DFT results

compound  system  functional  volume per cation at the transition state [Å3]  computed energy band gap (at the transition state) [eV]
polar orthorhombic (Pca21) ZrO2 with Y on 6.25% of the cation sites and Nb on 6.25% of the cation sites  (001) film at -2% biaxial strain, one quasi-random Zr28Y2Nb2O64 cell, uniform polarization reversal with the polar and spacer layers swapping roles  r2SCAN+rVV10  33.16  3.58